DFT results

According to DFT (PBEsol), VCu3 in Fm-3m has a volume of 11.8 A^3/atom.

At the DFT (PBEsol) level, Ta2VFe3 in No. 166 (spin-parallel state) shows an average DOS within approximately ±0.2 eV of the Fermi level of 1.298 states/eV per atom, a spin polarization near the Fermi level of -12.50 % and a largest single-site spin moment (m_max) of 0.759 μB.

According to r2SCAN meta-GGA, Cs2GeCl3Br in No. 107 has a formation energy of -1.68 eV per atom.

At the rVV10 level, C2H4N2Te2 in No. 14 shows a calculated band gap of 0.83 eV.